First-principles data

1. In2Si2Te5S, sheet: PBEsol (remark: doubtful: the cell and its end members may not have kept one structure) mixing energy relative to isostructural InSiTe3 and InSiS3 sheets 10.62 meV/atom